DFT results

When the neutral cobalt self-interstitial in Ni4CoFeS8 [I-4m2, no. 119] (28-atom cell) is calculated with OFR2, the density of states within about 0.4 eV of the Fermi level is 0.543 states/eV per atom. We ran PBEsol on the (101) surface of Zr2MoGe2 [P4/mbm] (9.9 Å film) and found that its surface energy is 2.33 J/m2. When the neutral vanadium vacancy (10-fold site) in WV2TiSi8 [P2, no. 3] (36-atom cell) is calculated with HISS+SOC, the density of states within about 0.4 eV of the Fermi level is 0.234 states/eV per atom. We ran r2SCAN+rVV10 on In2AgMnSe4 [I-42m, no. 121] and found that its density of states within about 0.4 eV of the Fermi level is 0.305 states/eV per atom, its spin polarisation near the Fermi level is -29.19 % and its largest spin moment on one atom is 4.343 μB.